Calculated properties

gas-phase bond cleavage in ZnCl(NC₄H₈)⁻ yielding Zn(NC₄H₈) + Cl⁻, ligand: pyrrolidino by ωB97M-V//ωB97X-D3(BJ) (remark: not checked against measurements) -> D(0 K) 1.61 eV